crystal  symmetry  method  net spin moment [Bohr magnetons per atom]
CeTcPN  P4/nmm, tetragonal  r²SCAN  0.08